Calculations on cobalt atom replacing molybdenum in a free-standing 2H-MoS$_{2}$ monolayer with rev-vdW-DF2 (remark: a lower bound, as the guest's own compounds aren't counted; not checked against measurements) yield a formation energy when neutral (Mo-rich, with Co from hcp Co) of 4.04 eV and a formation energy when neutral (S-rich, with Co from hcp Co) of 1.36 eV.
Calculations on Co_W with adjacent adsorbed H in monolayer 2H-WS$_{2}$ without substrate with r2SCAN+rVV10 (remark: a lower bound, as the guest's own compounds aren't counted; not checked against measurements) yield a formation energy when neutral (W-rich, with Co from hcp Co and H from H2 gas) of 3.57 eV and a formation energy when neutral (S-rich, with Co from hcp Co and H from H2 gas) of 1.02 eV.
With HSE06, we obtain for chromium atom replacing selenium in a free-standing 2H-WSe$_{2}$ monolayer (remark: a hybrid suits the metal reservoir poorly; a lower bound, as the guest's own compounds aren't counted; not checked against measurements) a formation energy when neutral (W-rich, with Cr from bcc Cr) of 2.54 eV and a formation energy when neutral (Se-rich, with Cr from bcc Cr) of 3.51 eV.